First-principles data

Formula & Space group & Case & Functional & Remark & Result \\
\hline
activated complex of the bimolecular gas-phase abstraction in which Ga(CH$_{3}$)$_{3}$ and CH$_{3}$ react to form Ga(CH$_{2}$)(CH$_{3}$)$_{2}$ and CH$_{4}$ & - & on the doublet potential energy surface & ωB97X-D3(BJ) & - & breaking carbon–hydrogen bond distance 1.30 Å; Mayer bond order for the C-H bond being cleaved 0.57; r(C–H) for the bond being formed 1.40 Å; Mayer bond order (MBO) of the C–H bond being formed 0.48 \\
indium gallium oxide (amorphous, 2 In per 1 Ga) & - & In atom (bonded to 6 O at 2.08 to 2.30 Å), defect-free quenched configuration #2 & LAK on r²SCAN geometries & such values missed their lab check, which had only other elements; a learned potential made the glass; the sign means little, as η is near 1 & ¹¹⁵In nuclear quadrupole coupling constant (C_Q) -156 MHz \\
low-density amorphous structure of InGaZnO$_{4}$ at 5.53 grams per cubic centimetre & - & Zn atom (bonded to 4 O; 2.54 Å from the defect) at interstitial H (charge -1; as a hydroxyl; nearest metals Zn at 2.5 Å, Zn at 2.5 Å, Zn at 2.7 Å, Zn at 3.2 Å and Zn at 3.6 Å) & LAK on r²SCAN geometries & such values missed their lab check; a learned potential made the glass; it may ionize in a larger cell; metals trap two of the electrons, and in HSE06 such forms are almost never as stable as charge +1; includes a lasting rearrangement of the glass & ⁶⁷Zn C_Q 22.9 MHz \\
(101) twin grain boundary in MnP-type NiSi decorated with interstitial C atoms & - & areal solute density 1.98 atoms/nm² & r²SCAN + Landauer transport & this method missed its lab check on pure metals' clean boundaries; a lower structure may exist; the solute changed the boundary's structure; may not be converged & increase in resistance-area product over the clean boundary -0.12 fΩ m²; specific resistance (resistance × area) 1.56 fΩ m²; mean reflection coefficient for electrons 49.3 %; Landauer conductance divided by cross-sectional area 0.3168 ×10¹⁵ S/m² \\
B2H6 adsorbed on bare Rh(111) & - & coverage 1.01 per nm², reacted: split into B2H5 (on Rh) and H (on Rh), 2 B-H bonds opened & rev-vdW-DF2 & the same calculation in r2SCAN+rVV10 missed its lab check & adsorption energy of the reacted state relative to the gas-phase molecule (negative if exothermic) -2.81 eV \\
gaseous Ni(acac)2⁻ & - & doublet, anion of: bis(acetylacetonato)nickel & ωB97X-D3(BJ) & - & r(Ni-O) (center to ligand) 2.036 Å; smallest angle subtended at nickel by two bonded oxygen atoms 90 °; maximum O-Ni-O angle 180 ° \\
aqueous-phase reaction Ti(OH)$_{4}$(H$_{2}$O)$_{2}$ → TiO(OH)$_{3}$⁻ + 2 H$_{2}$O + H⁺ & - & - & PBE0-D3(BJ)/SMD//B3LYP-D4 with 12 explicit outer waters & the same calculation in ωB97M-V/SMD missed its lab check; the method's mean absolute error on like measurements is 2.2 log units & acidity constant pK_a at 25 °C 1.0 \\
alpha-tin monoxide & P4/nmm & Al interstitial & DD-RSH-CAM & a lower state may be missing; a further charge may be stable; this method missed its lab check & highest stable charge state 1 e; lowest stable defect charge state 0.00 e \\
Si (001) (2×1 phase, H-capped elsewhere) & - & band of the Ge-Cl stretch of Cl bonded to Ge (one mode per cell) at the reacting site after the step SiH3Cl(g) → SiH3* + Cl* (at neighbouring atoms of two dimers in one row (bare Ge and bare Ge)), slab model with a cell area of 2.4 nm² & rev-vdW-DF2 & not checked against measurements; the product may have lower forms & integrated IR absorption intensity per cell, polarised along the surface normal 12 km/mol \\
a-Al$_{2}$O$_{3}$ with an OH site density of 7.2 sites/nm² & - & dimethylbis(methylcyclopentadienyl)hafnium adsorbed, 2.22 nm² periodic slab model & transition-state theory on ωB97M-V//r²SCAN+rVV10 & not checked against measurements; includes a surface proton's move; one patch of a glass that a learned potential made; the slab has a lower form & molecular desorption activation energy from the local Arrhenius slope at 250 °C 1.00 eV; log10 of the rate coefficient for molecular desorption in s⁻¹ at 150 °C 6.0; log10 of the rate coefficient for molecular desorption in s⁻¹ at 250 °C 8.3; log10 of the rate coefficient for molecular desorption in s⁻¹ at 350 °C 9.8; log10 of the rate coefficient for molecular desorption in s⁻¹ at 450 °C 10.9 \\
monoclinic (P21/c) HfO2 with Ti on 6.25% of the cation sites & - & clamped to the polar phase's (001) plane at +3% biaxial strain, in its own lowest orientation, one quasi-random Hf30Ti2O64 cell & r²SCAN+rVV10 & - & β angle 99.5 °; unit-cell volume per cation site 34.53 Å³; average in-plane normal stress, (σ$_{1}$ + σ$_{2}$)/2, tension positive 4.0 GPa \\
Si–O bond-breaking step in the wet etching of SiO$_{2}$ (modeled by the SiF$_{3}$-OSiH$_{3}$ cluster) by aqueous HF with HCl & - & 3 additional explicit water molecules, 1 M preassociated etchant, associative pathway & DLPNO-CCSD(T)/CBS//B3LYP-D4 plus ωB97M-V/SMD solvation & this method missed its lab check & complexation free energy at 25 °C (reactant complex minus separated reactants) 27.4 kJ mol⁻¹; ΔG$_{TS1}$ referenced to the separate reactants (Si–F bond making and H transfer, T = 25 °C) 42.4 kJ mol⁻¹; ΔG(INT1, adduct) at 25 °C relative to separated reactants 24.8 kJ mol⁻¹; Gibbs free energy of the second intermediate (adduct) relative to the separated reactants at 25 °C 35.0 kJ mol⁻¹; relative Gibbs energy of intermediate 3 (adduct, 25 °C, separated reactants = 0) 23.1 kJ mol⁻¹; Gibbs free energy of TS4 (Si–O cleavage and H transfer) relative to the separated reactants at 25 °C 44.2 kJ mol⁻¹ \\
Ge-doped rutile TiO$_{2}$ (2 Ge replacing Ti in 8 formula units) & - & single SQS, relaxed to zero stress, space group Cm, ideal rutile axes a ≤ b, single domain, 0 K, constant strain & r²SCAN+rVV10 with PBEsol's Born charges and ε∞ & this method missed its lab check; a very soft mode makes the permittivity uncertain along one axis; functionals disagree on whether it's polar; undoped rutile TiO2 comes out much too soft & mean static relative permittivity 211; ε$_{a}$(0) 283; static κ along the b axis 283; static permittivity parallel to the c axis 68.4 \\
NH3 adsorbed on α-cristobalite SiO2(101) with 4.9 OCH3 per nm² & - & coverage 0.61 per nm², reacted: split into CH5N (with CH3 from the surface, unbound) and H (on O), 1 N-H bond opened & ωB97M-V//r²SCAN+rVV10 & not checked against measurements; other products may be lower & adsorption energy of the reacted state relative to the gas-phase molecule (negative if exothermic) -0.80 eV \\
amorphous In-Ga-Zn-O (In:Ga:Zn = 1:1:2) & - & Ga atom (bonded to 4 O; 3.91 Å from the defect) at interstitial H (charge +1; as a hydroxyl; nearest metals In at 2.5 Å, Zn at 2.5 Å, In at 2.7 Å, In at 2.7 Å and Zn at 2.7 Å) & LAK on r²SCAN geometries & such values missed their lab check; a learned potential made the glass & C_Q(⁷¹Ga) 24.2 MHz \\
adsorbed Cl atom on I-precovered Mo(110), I precoverage 6.2 × 10¹⁴ cm⁻² & - & periodic surface cell of 1.12 square nanometres & optB88-vdW//rev-vdW-DF2 & the same calculation in rev-vdW-DF2 missed its lab check on clean surfaces & adsorption energy E$_{ads}$ (negative = bound) -3.87 eV; adsorption energy relative to that on the clean surface (positive = destabilized) 0.50 eV \\